DFT results

non-crystalline In-Zn oxide of metal composition In:Zn = 1:2, O atom (bonded to 2 In and 2 Zn at 1.99 to 2.22 Å), melt-quench model no. 5, without defects | r²SCAN with semicore states (remark: such values missed their lab check; a learned potential made the glass) | NQCC C_Q for ¹⁷O 2.58 MHz
non-crystalline In-Ga oxide of metal composition In:Ga = 1:2, O atom (bonded to 2 In and 1 Ga; 3.02 Å from the defect) at an O vacancy (charge +2; the missing O was bonded to 2 In and 1 Ga; nearest metals In at 2.1 Å, Ga at 2.2 Å, In at 2.5 Å, In at 2.9 Å and In at 3.1 Å) | LAK on r²SCAN geometries (remark: such values missed their lab check; a learned potential made the glass; includes a lasting rearrangement of the glass) | NQCC C_Q for ¹⁷O 5.81 MHz
non-crystalline In-Zn oxide of metal composition In:Zn = 2:1, O atom (bonded to 2 In and 2 Zn; 3.66 Å from the defect) at interstitial H (charge -1; as H on metal; nearest metals Zn at 1.7 Å, In at 2.1 Å, In at 2.2 Å, In at 3.0 Å and In at 3.0 Å) | HSE06 on r²SCAN geometries (remark: such values missed their lab check; a learned potential made the glass; usually not the lowest form at this charge) | NQCC C_Q for ¹⁷O -2.54 MHz
non-crystalline Ga-Zn oxide of metal composition Ga:Zn = 2:1, O atom (bonded to 2 Ga and 1 Zn; 2.82 Å from the defect) at an O vacancy (charge +2; the missing O was bonded to 2 Ga and 1 Zn; nearest metals Ga at 2.3 Å, Ga at 2.5 Å, Ga at 2.6 Å, Zn at 3.1 Å and Ga at 3.4 Å) | HSE06 on r²SCAN geometries (remark: such values missed their lab check; a learned potential made the glass) | NQCC C_Q for ¹⁷O 6.51 MHz
a-In–Ga–Zn–O with cation ratio In:Ga:Zn = 1:4:1, O atom (bonded to 2 In and 1 Ga; 2.61 Å from the defect) at an O vacancy holding two H (charge +2; as one H on metal and a hydroxyl; the missing O was bonded to 3 Ga; nearest metals Ga at 1.5 Å, Zn at 2.9 Å, Ga at 3.0 Å, Ga at 3.0 Å and Ga at 3.0 Å) | DFT-r2SCAN (remark: such values missed their lab check; a learned potential made the glass; includes a lasting rearrangement of the glass) | NQCC C_Q for ¹⁷O 5.50 MHz | quadrupolar asymmetry parameter η$_Q$ 0.73
a-In–Ga–Zn–O with cation ratio In:Ga:Zn = 3:2:1, O atom (bonded to 3 In and 1 Zn; 2.58 Å from the defect) at an O vacancy (charge 0; the missing O was bonded to 1 In, 1 Ga and 2 Zn; nearest metals Ga at 1.7 Å, Zn at 2.0 Å, In at 2.4 Å, Zn at 2.5 Å and Ga at 3.2 Å) | LAK on r²SCAN geometries (remark: such values missed their lab check; a learned potential made the glass) | NQCC C_Q for ¹⁷O -2.62 MHz
a-In–Ga–Zn–O with cation ratio In:Ga:Zn = 2:1:3, O atom (bonded to 2 In and 2 Zn; 3.74 Å from the defect) at interstitial H (charge -1; as a hydroxyl; nearest metals Zn at 2.4 Å, Ga at 2.5 Å, Ga at 2.5 Å, Ga at 2.6 Å and Zn at 3.3 Å) | HSE06 on r²SCAN geometries (remark: such values missed their lab check; a learned potential made the glass; metals trap two of the electrons, and in HSE06 such forms are almost never as stable as charge +1; includes a lasting rearrangement of the glass) | NQCC C_Q for ¹⁷O -3.63 MHz
non-crystalline Ga-Zn oxide of metal composition Ga:Zn = 5:1, O atom (bonded to 3 Ga; to 2 Ga and 1 Zn without the defect; 2.47 Å from the defect) at interstitial H (charge -1; as a hydroxyl; nearest metals Ga at 2.4 Å, Ga at 2.5 Å, Ga at 2.9 Å, Ga at 3.0 Å and Ga at 3.2 Å) | HSE06 on r²SCAN geometries (remark: such values missed their lab check; a learned potential made the glass; metals trap two of the electrons; includes a lasting rearrangement of the glass) | NQCC C_Q for ¹⁷O 5.95 MHz